First-principles data

ordered Zr0.75Ti0.25Sb0.5P0.5 in P3m1 by DFT (r2SCAN) => field gradient Vzz (Ti) -1.31 ×10²¹ V/m², field gradient's asymmetry (Ti) 0.00, quadrupole coupling size (Ti) 7.80 MHz, highest NQR line (Ti) 1.67 MHz
MgMn3Te4 (magnesium manganese telluride) in P-4m2 by r²SCAN+rVV10 => field gradient Vzz (Mg) -0.197 ×10²¹ V/m², field gradient's asymmetry (Mg) 0.00, quadrupole coupling size (Mg) 0.950 MHz, highest NQR line (Mg) 0.285 MHz